{"compound": "diamond-cubic Ge", "system": "interstitial arsenic, charge state -1", "method": "hybrid DFT (HSE06)", "remark": "from a small supercell, whose images affect the defect strongly", "separation between arsenic and its 5th closest neighboring germanium atom [Å]": 3.10, "k_stretch(As–Ge) for the 5th nearest Ge [eV/Å²]": 1.2, "separation between arsenic and its 6th closest neighboring germanium atom [Å]": 3.15, "k_stretch(As–Ge) for the 6th nearest Ge [eV/Å²]": 1.6, "separation between arsenic and its 7th closest neighboring germanium atom [Å]": 3.23, "k_stretch(As–Ge) for the 7th nearest Ge [eV/Å²]": 0.5}